Simulation summary

an O vacancy near the interface of amorphous HfO2 on amorphous In2O3, 1.3 Å into the amorphous In2O3 from interface 1 by TASK (remark: one site in one model; shallow levels aren't counted; a nearby site is lower; a lower state of another sort isn't counted; a lower structure may be missing) → q for E_VBM ≤ EF ≤ E_CBM in a-In2O3 2 e